First-principles data

r2SCAN gives CoAlGeO5 [Cc] (no spin) a compression modulus of 241 GPa.

r2SCAN+rVV10 gives Ag3Al5S9 [P21] a compression modulus of 53 GPa.

r2SCAN predicts that MgHfPtZn [F-43m] has a compression modulus of 138 GPa.

r2SCAN+rVV10 gives SrBe4SnO7 [P63mc] a compression modulus of 200 GPa.